At the PET-OMat-S+D3(BJ) (machine-learned potential) level, C10H2Cl2O2S2 (P21/c) (at 6 GPa) shows a lowest ω_opt(Γ) (< 0 if imaginary) of 25.17 cm⁻¹.
At the GGA-PBEsol level, BeAg2SiTe4 (I-42m) shows a V/N of 27 Å³ per atom.
At the MVS level, Cd3BeSeTe3 (P3m1) shows an electron band mass of 0.22 m_0.
At the HSE level, ZrCrNi4Te6 (Pm) (remark: doubtful) shows a magnetization M of 0.0 μ_B/atom.